First-principles data

Compound; Case; Functional; Remark; ΔEB(C 1s) relative to C_i (q = +4) [eV]; Final-state relaxation contribution to the C 1s BE shift (reference: C interstitial at charge +4) [eV]
m-ZrO₂; C(O)-Mg(Zr) pair, charge -2, on the O site with 3 Zr at 2.05 to 2.16 Å, atom: C with 1 O at 1.54 Å and 3 Zr at 2.17 to 2.34 Å, part of the defect; r2SCAN ΔSCF; "such values missed their lab check; less sure, as charge may have moved towards the hole"; -9.96; -1.47